DFT results

Lu₄O₁₂Ti₃ in R-3, (0001) biaxial strain, ε = -2%; r2SCAN; computed lowest direct bandgap: 3.489 eV
CO₈Si₃ in C2/m, P = 4 GPa; HSE06@PBE; computed lowest direct bandgap: 5.226 eV
N₈PbSi₅ in Pm; r2SCAN; computed lowest direct bandgap: 1.961 eV
R8 elemental silicon in R-3; SCC-DFTB (tight binding); computed lowest direct bandgap: 0.825 eV; vs experimental value: Si (phase not stated): smallest direct gap = 3.4 eV (4 K)
Hf2ZrS5Se in P3m1; LAK; computed lowest direct bandgap: 1.456 eV
bismuth oxysulphide in I4/mmm; PBE; computed lowest direct bandgap: 1.533 eV
Sc4GaN5 in R-3m; optB86b-vdW; computed lowest direct bandgap: 1.358 eV
cubic potassium metaniobate, -2.4% strain applied along the [111] axis; GW (G₀W₀@PBE); computed lowest direct bandgap: 3.004 eV